Simulation summary

r²SCAN+rVV10 predicts that triclinic Ni2BrCl3 (No. 1) has an alloy formation enthalpy from the P21/c parent compounds NiCl2 and NiBr2 of 3.076 meV/atom.